| formula | system | theory | remark | initial-state Ga 1s core-level binding energy shift relative to the Ga average in the defect-free film [eV] | initial-state Ga 1s core-level binding energy shift relative to the same atom in the defect-free structure [eV] |
|---|---|---|---|---|---|
| low-density non-crystalline InGaZnO4 (mass density 4.75 g/cm³) | Ga atom (bonded to 4 O; to 5 O without the defect; 2.18 Å from the defect) at an O vacancy holding one H (charge +1; as H on metal; the missing O was bonded to 1 In, 1 Ga and 2 Zn; nearest metals Zn at 1.7 Å, Zn at 1.9 Å, Ga at 2.2 Å, In at 2.5 Å and Zn at 3.1 Å) | r2SCAN | not checked against measurements; a learned potential made the glass; without the cell's charged background, about 0.2 eV higher per unit of positive charge; with the core hole its sign may differ | 0.69 | 0.35 |